Computed values

Within PET-OMat-S (machine-learned potential), orthorhombic Fe₂PtNi₄ [Imm2, No. 44] (remark: without LO-TO splitting) is found to have a highest phonon wavenumber at q = 0 (without LO–TO splitting) of 259 cm-1.